DFT results

[HSE06] rutile TiO2 (P42/mnm), F on O's site next to F on O's site, charge +1, spin 1/2, about C1 symmetry, nucleus: Ti with 6 O at 2.01 to 2.04 Å, with the most spin (remark: hardly checked against measurements for such a metal; this charge is never the stable one; the orbital term is left out, and may be large): axial ⁴⁷Ti hyperfine coupling b (A∥ = a + 2b) = 13.2 MHz